zirconium tin platinum sulfide (Zr2SnPtS8) (C2/m) / rev-vdW-DF2 / ΔE_f -1.1 eV per atom
hexagonal FeGe (P6/mmm), (10-10) surface, 5.7 Å film / DFT (PBE) / surface energy σ 1.5 J m⁻²